Simulation summary

Crystal & Case & Functional & Remark & Energy shift on doping of the lowest component of the split conduction band minimum [eV] & Spectral weight of the lowest sublevel of the split CBM [%] & Doping-induced shift of the second-lowest level of the split conduction band edge [eV] & Spectral weight of the second-lowest level of the split conduction band edge [%] \\
\hline
α-Ga$_2$O$_3$ (R-3c) with Sb/(Sb+Ga) = 3.12% (1.3×10²¹ cm⁻³) & periodic array of neutral dopants, at the undoped r2SCAN lattice, no spin-orbit coupling & r²SCAN & not checked against measurements; the conduction band edge is ill-defined & -1.177 & 35 & 0.423 & 64 \\